Simulation summary

At the LAK level, MoRh3Zn2 in P4/mmm (remark: doubtful: it includes the strain energy of another functional's geometry) shows a formation energy from the elements of -0.32 eV atom⁻¹.

According to TM, intermetallic Y3Pt2CuAl3 in #189 (remark: doubtful: it includes the strain energy of another functional's geometry) has a formation energy from the elements of -0.83 eV atom⁻¹.

At the PBEsol level, cubic perovskite CsMgCl3 shows a formation energy from the elements of -2.02 eV atom⁻¹.

According to LDA, Al4PAs2Sb in #160 (remark: doubtful: it includes the strain energy of another functional's geometry) has a formation energy from the elements of -0.40 eV atom⁻¹.

According to PET-OMat-S (machine-learned potential), intermetallic Hf3TaPd2 in #99 has a formation energy from the elements of -0.42 eV atom⁻¹.

According to LDA, intermetallic TiRhCuPb in #216 has a formation energy from the elements of -0.18 eV atom⁻¹.

At the PBEsol level, the niobium nickel silicide NbNi2Si2 in #139 shows a formation energy from the elements of -0.66 eV atom⁻¹.

According to r2SCAN, BaZrSb2O8 in P-3m1 has a formation energy from the elements of -2.20 eV atom⁻¹.